Computed values

5-atom Mo cluster on the Cu(111) surface, most favorable lying-down configuration by r2SCAN+rVV10 → shortest intracluster Mo–Mo distance 2.12 Å, nearest-neighbor distance to a surface Cu atom 2.55 Å, Σq_Bader over the cluster atoms 1.03 e, total Hirshfeld spin moment of the cluster 0.6 μB, E_adh (vs. isolated cluster at its as-adsorbed geometry, positive if bound) 10.60 eV